Q: What does r2SCAN+rVV10 give for In(EtCp) adsorbed on hydroxylated α-Al2O3(0001), with 15.3 bridging OH per nm² (adsorbed as the whole molecule, 0.73 per square nanometre) (remark: not checked against measurements)?
A: The binding energy to the surface (negative if bound) is -0.73 eV.

Q: What does rev-vdW-DF2 with HSE06 band edges give for Sb on Se's site in Zn4SeS3 [P-43m] (an ordered alloy, with the pure elements as reservoirs) (remark: not checked against measurements)?
A: The energy of defect formation with the Fermi level at the gap centre is 2.85 eV and the favoured charge state with the Fermi energy at the middle of the band gap is -1 e.

Q: What does hybrid DFT (HSE06) give for a defect pair of a F interstitial defect and a H interstitial defect in monoclinic hafnium(IV) oxide [P2₁/c] (net spin moment: 1 μB for charge -1, 0 μB for charge -2, metastable defect configuration for charge -1) (remark: one charge is never the lowest (negative U); the pair isn't bound at some charges; the host also self-traps holes; such barriers missed their lab check, and real ones can be far lower)?
A: The activation barrier for capture of a hole at charge -2, Marcus model is 0.11 eV.

Q: What does DFT-PBEsol give for C14 Laves phase Re₂Sc (r2SCAN-relaxed structure)?
A: The vF (Fermi-surface average) is 4.21 ×10⁵ m/s.